Computed values

PBEsol+DMFT run on Cs2RbRhCl6 (space group Fm-3m) finished: long-time d-shell moment in the paramagnet (maximum over sites) = 0.016 μB, highest instantaneous on-site magnetic moment of the d electrons = 1.082 μB
PBEsol+DMFT run on Sn4TiS4Se6 (space group P3m1), +0.75% biaxial strain in the (0001) plane finished: long-time d-shell moment in the paramagnet (maximum over sites) = 0.000 μB, highest instantaneous on-site magnetic moment of the d electrons = 1.423 μB
PBEsol+DMFT run on trigonal InNi₉Sb₂ (space group P3̄m1, trigonal) finished: long-time d-shell moment in the paramagnet (maximum over sites) = 0.086 μB, highest instantaneous on-site magnetic moment of the d electrons = 0.985 μB, quasiparticle mass renormalization = 1.505
PBEsol+DMFT run on rhombohedral In₂NTi₂ (space group R3̄m, rhombohedral) finished: long-time d-shell moment in the paramagnet (maximum over sites) = 0.120 μB, highest instantaneous on-site magnetic moment of the d electrons = 1.570 μB, quasiparticle mass renormalization = 1.173
PBEsol+DMFT run on trigonal Cr₂O₈W (space group P3̄m1, trigonal), on the lattice of WMo2O8 finished: long-time d-shell moment in the paramagnet (maximum over sites) = 0.367 μB, highest instantaneous on-site magnetic moment of the d electrons = 1.754 μB, quasiparticle mass renormalization = 1.374
PBEsol+DMFT run on orthorhombic MoRu (space group Pmma, orthorhombic) finished: long-time d-shell moment in the paramagnet (maximum over sites) = 0.125 μB, highest instantaneous on-site magnetic moment of the d electrons = 1.780 μB, quasiparticle mass renormalization = 1.152
PBEsol+DMFT run on tetragonal Ru₃V₂Zn (space group P4/mmm, tetragonal), -2.4% uniaxial strain along [001] finished: long-time d-shell moment in the paramagnet (maximum over sites) = 0.126 μB, highest instantaneous on-site magnetic moment of the d electrons = 1.781 μB, quasiparticle mass renormalization = 1.227
PBEsol+DMFT run on tetragonal CoScZnZr (space group P4mm, tetragonal), +3% shear strain between [001] and [100] finished: long-time d-shell moment in the paramagnet (maximum over sites) = 0.481 μB, highest instantaneous on-site magnetic moment of the d electrons = 1.503 μB, quasiparticle mass renormalization = 1.380
PBEsol+DMFT run on LaRhZnGe2 (space group I-4m2) finished: long-time d-shell moment in the paramagnet (maximum over sites) = 0.056 μB, highest instantaneous on-site magnetic moment of the d electrons = 1.147 μB, quasiparticle mass renormalization = 1.049
PBEsol+DMFT run on monoclinic MnNb₂O₆ (manganese niobate) (space group C2/m, monoclinic) finished: long-time d-shell moment in the paramagnet (maximum over sites) = 4.832 μB, highest instantaneous on-site magnetic moment of the d electrons = 4.850 μB
PBEsol+DMFT run on cubic AlPdSb (space group F4̄3m, cubic) finished: long-time d-shell moment in the paramagnet (maximum over sites) = 0.005 μB, highest instantaneous on-site magnetic moment of the d electrons = 0.714 μB, quasiparticle mass renormalization = 1.007
PBEsol+DMFT run on rock salt niobium carbide (space group Fm3̄m, cubic), +1.5% uniaxial strain along [111] finished: long-time d-shell moment in the paramagnet (maximum over sites) = 0.000 μB, highest instantaneous on-site magnetic moment of the d electrons = 1.653 μB, quasiparticle mass renormalization = 1.058
PBEsol+DMFT run on Zr2Nb (space group Cmcm) finished: long-time d-shell moment in the paramagnet (maximum over sites) = 0.181 μB, highest instantaneous on-site magnetic moment of the d electrons = 1.774 μB, quasiparticle mass renormalization = 1.057
PBEsol+DMFT run on rhombohedral CuCrSe₂ (copper chromium diselenide) (space group R3m, rhombohedral), at 10 GPa finished: long-time d-shell moment in the paramagnet (maximum over sites) = 3.117 μB, highest instantaneous on-site magnetic moment of the d electrons = 3.362 μB
PBEsol+DMFT run on rhombohedral Au₂Nb₃Ti₃ (space group R32, rhombohedral) finished: long-time d-shell moment in the paramagnet (maximum over sites) = 0.101 μB, highest instantaneous on-site magnetic moment of the d electrons = 1.774 μB, quasiparticle mass renormalization = 1.153
PBEsol+DMFT run on Ti3Au (space group P4/mmm), +1% biaxial strain in the (001) plane finished: long-time d-shell moment in the paramagnet (maximum over sites) = 0.211 μB, highest instantaneous on-site magnetic moment of the d electrons = 1.683 μB, quasiparticle mass renormalization = 1.221
PBEsol+DMFT run on hexagonal NbPt₂ (space group P6/mmm, hexagonal), at 12 GPa finished: long-time d-shell moment in the paramagnet (maximum over sites) = 0.130 μB, highest instantaneous on-site magnetic moment of the d electrons = 1.731 μB, quasiparticle mass renormalization = 1.047
PBEsol+DMFT run on rhombohedral La₂Rh₃Zn (space group R3̄m, rhombohedral) finished: long-time d-shell moment in the paramagnet (maximum over sites) = 0.025 μB, highest instantaneous on-site magnetic moment of the d electrons = 1.179 μB, quasiparticle mass renormalization = 1.084
PBEsol+DMFT run on cubic Ba₂MnO₆Sn (space group Fm3̄m, cubic) (remark: not the ground state) finished: long-time d-shell moment in the paramagnet (maximum over sites) = 3.010 μB, highest instantaneous on-site magnetic moment of the d electrons = 3.205 μB
PBEsol+DMFT run on rhombohedral GaHf₂Mn₃ (space group R3̄m, rhombohedral) finished: long-time d-shell moment in the paramagnet (maximum over sites) = 0.725 μB, highest instantaneous on-site magnetic moment of the d electrons = 2.154 μB, quasiparticle mass renormalization = 1.682
PBEsol+DMFT run on tetragonal Ir₂Nb (space group I4/mmm, tetragonal) finished: long-time d-shell moment in the paramagnet (maximum over sites) = 0.071 μB, highest instantaneous on-site magnetic moment of the d electrons = 1.674 μB, quasiparticle mass renormalization = 1.017
PBEsol+DMFT run on K2TlVSe4 (space group I-42m), at 1 GPa finished: long-time d-shell moment in the paramagnet (maximum over sites) = 0.000 μB, highest instantaneous on-site magnetic moment of the d electrons = 1.746 μB
PBEsol+DMFT run on PrMnSi (space group P4/nmm), on the lattice of PrRhSi finished: long-time d-shell moment in the paramagnet (maximum over sites) = 1.651 μB, highest instantaneous on-site magnetic moment of the d electrons = 2.479 μB, quasiparticle mass renormalization = 2.725
PBEsol+DMFT run on cubic AlFe₂Mo (space group Fm3̄m, cubic) (remark: not the ground state) finished: long-time d-shell moment in the paramagnet (maximum over sites) = 0.759 μB, highest instantaneous on-site magnetic moment of the d electrons = 1.876 μB, quasiparticle mass renormalization = 2.149